Within r2SCAN, an unsupported (001) film with a thickness of 1.43 nm, made of Al3Ru2 (space group I4/mmm) (10 atomic layers, both faces Al-terminated and cut 1.26 Å above the next Ru layer, 300 K, current along [010], by projection on atomic spheres) is found to have a layer-resolved ballistic conductance fraction (layer 7 from the top, Ru plane) of 19.3 %, a layer-resolved ballistic conductance fraction (layer 8 from the top, Al plane) of 1.1 %, a layer-resolved ballistic conductance fraction (layer 9 from the top, Ru plane) of 25.8 % and a layer-resolved ballistic conductance fraction (layer 10 from the top, Al plane) of 2.0 %.

An unsupported (001) film with a thickness of 1.14 nm, made of tantalum phosphide (space group I41md) (8 atomic layers, unlike faces with the top one Ta-terminated, with 9 Cl atoms/nm² adsorbed in an ordered layer on the top face, 300 K, current along the more conductive in-plane <100> axis, by projection on atomic spheres) was studied in r2SCAN, where its layer-resolved ballistic conductance fraction (layer 6 from the top, P plane) equals 1.9 %, its layer-resolved ballistic conductance fraction (layer 7 from the top, Ta plane) equals 12.3 % and its layer-resolved ballistic conductance fraction (layer 8 from the top, P plane) equals 8.6 %.

A free-standing 1.5 nm thick (100) film of Nb3Al (space group Pm-3n) (11 atomic layers, both faces Al/Nb-terminated, 300 K, current along the less conductive in-plane <100> axis, by projection on atomic spheres) was studied in r2SCAN (remark: magnetic here, unlike the bulk, perhaps spuriously; functionals differ widely on its moments), where its relative contribution of atomic layer 1 from the top (aluminum and niobium) to the ballistic conductance equals 10.4 %, its layer-resolved ballistic conductance fraction (layer 2 from the top, Nb plane) equals 5.3 %, its relative contribution of atomic layer 3 from the top (aluminum and niobium) to the ballistic conductance equals 10.4 %, its layer-resolved ballistic conductance fraction (layer 4 from the top, Nb plane) equals 6.9 %, its relative contribution of atomic layer 5 from the top (aluminum and niobium) to the ballistic conductance equals 13.2 % and its layer-resolved ballistic conductance fraction (layer 6 from the top, Nb plane) equals 7.3 %.

A free-standing 2.92 nm thick (111) film of TaN (space group Fm-3m) (23 atomic layers, both faces Ta-terminated, 300 K, current along [10-1], by projection on atomic spheres) was studied in r2SCAN, where its layer-resolved ballistic conductance fraction (layer 7 from the top, Ta plane) equals 7.5 %, its layer-resolved ballistic conductance fraction (layer 8 from the top, N plane) equals 1.3 %, its layer-resolved ballistic conductance fraction (layer 9 from the top, Ta plane) equals 7.4 %, its layer-resolved ballistic conductance fraction (layer 10 from the top, N plane) equals 1.4 %, its layer-resolved ballistic conductance fraction (layer 11 from the top, Ta plane) equals 7.6 % and its layer-resolved ballistic conductance fraction (layer 12 from the top, N plane) equals 1.4 %.

A free-standing 0.65 nm thick (0001) film of Os (space group P63/mmc) (3 atomic layers, with 7.7 Cl atoms/nm² adsorbed in an ordered layer on the top face, 300 K, current along [11-20], by projection on atomic spheres) was studied in r2SCAN (remark: the adsorbed atoms are so close that they probably repel and overlap), where its ballistic conductance projected onto the Cl adsorbate, normalized to the total equals 4.3 %, its ballistic conductance projected onto layer 1 from the top, normalized to the total equals 36.1 %, its ballistic conductance projected onto layer 2 from the top, normalized to the total equals 17.3 % and its ballistic conductance projected onto layer 3 from the top, normalized to the total equals 42.3 %.

An unsupported (11-20) film with a thickness of 1.23 nm, made of Al3Cu2 (space group P-3m1) (6 atomic layers, 300 K, current along [0001], by projection on atomic spheres) was studied in r2SCAN, where its relative contribution of atomic layer 1 from the top (aluminum and copper) to the ballistic conductance equals 16.0 %, its relative contribution of atomic layer 2 from the top (aluminum and copper) to the ballistic conductance equals 15.5 % and its relative contribution of atomic layer 3 from the top (aluminum and copper) to the ballistic conductance equals 18.5 %.

Within r2SCAN, an unsupported (110) film with a thickness of 3.11 nm, made of copper dialuminide (space group I4/mcm) (29 atomic layers, both faces Al-terminated and cut 1.35 Å above the next Al layer, with 4.9 H atoms/nm² adsorbed in an ordered layer on the top face, 300 K, current along [001], by projection on atomic spheres) is found to have a layer-resolved ballistic conductance fraction (layer 24 from the top, Al plane) of 1.7 %, a layer-resolved ballistic conductance fraction (layer 25 from the top, Al plane) of 3.2 %, a layer-resolved ballistic conductance fraction (layer 26 from the top, Al plane) of 1.4 %, a layer-resolved ballistic conductance fraction (layer 27 from the top, Cu plane) of 8.0 %, a layer-resolved ballistic conductance fraction (layer 28 from the top, Al plane) of 1.5 % and a layer-resolved ballistic conductance fraction (layer 29 from the top, Al plane) of 3.3 %.

Within r2SCAN, a free-standing 1.76 nm thick (101) film of Ta2Si (space group I4/mcm) (27 atomic layers, both faces Ta-terminated and cut 0.34 Å above the next Si layer, 300 K, current along [1-1-1], by projection on atomic spheres) is found to have a layer-resolved ballistic conductance fraction (layer 13 from the top, Ta plane) of 5.4 %, a layer-resolved ballistic conductance fraction (layer 14 from the top, Si plane) of 0.2 %, a layer-resolved ballistic conductance fraction (layer 15 from the top, Ta plane) of 4.0 %, a layer-resolved ballistic conductance fraction (layer 16 from the top, Ta plane) of 3.6 %, a layer-resolved ballistic conductance fraction (layer 17 from the top, Si plane) of 0.2 % and a layer-resolved ballistic conductance fraction (layer 18 from the top, Ta plane) of 5.3 %.